DFT results

Q: What does r2SCAN with HSE06 band edges give for interstitial O in Ba2AlNbO6 [Fm-3m]?
A: The no. of unpaired e⁻ (charge +2) is 0.00, the no. of unpaired e⁻ (charge +1) is 1, the no. of unpaired e⁻ (charge 0) is 0.00, the no. of unpaired e⁻ (charge -1) is 1 and the no. of unpaired e⁻ (charge -2) is 0.00.

Q: What does HSE give for the point defect Mg_Y in B1 YN?
A: The (0/-) charge transition level above the VBM is 0.00 eV and the (0/-) charge transition level below the CBM is 1.10 eV.

Q: What does r²SCAN give for a (101)-oriented surface of Sc₂Mg₂AgAu₂Zn [P-4m2] (outermost layer AgZn, subsurface 2 Sc and, on the other side, outermost layer 2 Mg, subsurface 2 Au)?
A: The mean E_surf is 1.26 J m-2 and the mean direction-averaged surface stress (tensile positive) is 0.8 N/m.

Task: estimate the r2SCAN+rVV10 result for a (010)-oriented surface of C₁₀H₁₈Cu₂N₄O₁₀ [P-1] (outermost layer a half layer of H, subsurface a half layer of H and O).
Answer: displacement of surface hydrogen atoms away from the middle of the slab -0.51 angstrom